amorphous InGaZnO4 cooled from the melt at 270 K/ps, In atom (bonded to 6 O; 3.22 Å from the defect) at interstitial H (charge -1; as a hydroxyl; nearest metals Ga at 2.4 Å, In at 2.6 Å, In at 2.6 Å, Zn at 3.0 Å and Ga at 3.2 Å) / LAK on r2SCAN geometries (remark: such values missed their lab check, which had only other elements; a learned potential made the glass; it may ionize in a larger cell; metals trap two of the electrons, and in HSE06 such forms are almost never as stable as charge +1; includes a lasting rearrangement of the glass) / quadrupole coupling C_Q of ¹¹⁵In 138 MHz
a-InGaZnO (In:Ga:Zn = 4:2:3), In atom (bonded to 5 O; to 6 O without the defect; 2.87 Å from the defect) at interstitial H (charge -1; as a hydroxyl; nearest metals In at 2.3 Å, Zn at 2.5 Å, In at 2.6 Å, Zn at 2.8 Å and In at 2.9 Å) / r2SCAN (remark: such values missed their lab check, which had only other elements; a learned potential made the glass; metals trap two of the electrons, and in HSE06 such forms are almost never as stable as charge +1; includes a lasting rearrangement of the glass) / quadrupole coupling C_Q of ¹¹⁵In 149 MHz / field-gradient asymmetry η 0.81
a-InGaZnO (In:Ga:Zn = 2:1:1), In atom (bonded to 5 O at 2.08 to 2.18 Å), defect-free, quenched sample 3 / LAK on r2SCAN geometries (remark: such values missed their lab check, which had only other elements; a learned potential made the glass) / quadrupole coupling C_Q of ¹¹⁵In -145 MHz
a-InGaZnO (In:Ga:Zn = 2:1:2), In atom (bonded to 5 O at 2.07 to 2.26 Å), defect-free, quenched sample 2 / HSE06 on r2SCAN geometries (remark: such values missed their lab check, which had only other elements; a learned potential made the glass) / quadrupole coupling C_Q of ¹¹⁵In -237 MHz